DFT results

Compound & System & Theory & Remark & Result \\
\hline
clean silicon (001) surface with a 2×1 reconstruction & reaction SiH2(g) → SiH2* (addition to dangling bonds; the Si atom bridges the two sites) at neighbouring atoms of two dimers in one row (bare Si and bare Si), surface cell area 2.36 nm² & transition-state theory on rev-vdW-DF2//r²SCAN+rVV10 & r2SCAN+rVV10 missed its lab check on barriers; a lower path may exist; a state with two lone dangling bonds may have a lower, spin-polarized form & log₁₀ of the first-order rate constant for reaction from the adsorbed state, in s⁻¹, at 400 °C 5.5; log₁₀ of the first-order rate constant for reaction from the adsorbed state, in s⁻¹, at 600 °C 7.2; log₁₀ of the first-order rate constant for reaction from the adsorbed state, in s⁻¹, at 800 °C 8.3; log₁₀ of the first-order rate constant for reaction from the adsorbed state, in s⁻¹, at 1000 °C 9.0 \\
hydroxylated hexagonal La2O3(0001) surface with 10.0 OH/nm² & reaction O-H* + AlCl3 → O-AlCl2* + HCl (first ligand exchange), surface cell area 1.20 nm² & transition-state theory on r²SCAN+rVV10 & this method missed its lab check on barriers; the products lie above the transition state; the saddle may be that of another motion & log10(k/s⁻¹) from an intermediate at 100 °C -3.5; log10(k/s⁻¹) from an intermediate at 200 °C 0.1; log10(k/s⁻¹) from an intermediate at 300 °C 2.5; log10(k/s⁻¹) from an intermediate at 400 °C 4.2 \\
α-cristobalite SiO2(101) with 4.9 single silanols per nm² & reaction Hf-O-H* + LaCp3 → Hf-O-La(C5H5)2* + CpH (next cycle's ligand exchange; following O-H* + HfCl4 → O-HfCl3* + HCl and then O-HfCl3* + H2O → O-HfCl2(OH)* + HCl and then O-HfCl2(OH)* + H2O → O-HfCl(OH)2* + HCl and then O-HfCl(OH)2* + H2O → O-Hf(OH)3* + HCl; the grafted Hf is bonded to one O and one OH of the surface), 1.63 nm² cell & transition-state theory on ωB97M-V//r²SCAN+rVV10 & r2SCAN+rVV10 missed its lab check on barriers; the products lie above the transition state & log₁₀ of the first-order rate constant for reaction from the adsorbed state, in s⁻¹, at 100 °C 0.8; log₁₀ of the first-order rate constant for reaction from the adsorbed state, in s⁻¹, at 200 °C 3.3; log₁₀ of the first-order rate constant for reaction from the adsorbed state, in s⁻¹, at 300 °C 4.9; log₁₀ of the first-order rate constant for reaction from the adsorbed state, in s⁻¹, at 400 °C 6.0 \\
β-Si3N4(0001) surface with 6.0 NH2 groups and 6.0 NH groups per nm² & etch step (*N)2(*NH)TiF + HF(g) + H2O(g) → (*N)2TiF2···*NH2 + H2O(g) (HF adding across the Ti-N back bond (to *NH), with H2O as the proton's relay; Ti in place of the reacting Si atom), 1.50 nm² supercell & transition-state theory on HSE06-D3(BJ)//r²SCAN+rVV10 with a CCSD(T) cluster correction & r2SCAN+rVV10 missed its lab check on barriers; a lower path may exist & base-10 logarithm of the first-order rate constant in s⁻¹ for reaction of the adsorbed reactant at 25 °C -1.9; base-10 logarithm of the first-order rate constant in s⁻¹ for reaction of the adsorbed reactant at 250 °C 4.2; base-10 logarithm of the first-order rate constant in s⁻¹ for reaction of the adsorbed reactant at 600 °C 7.5 \\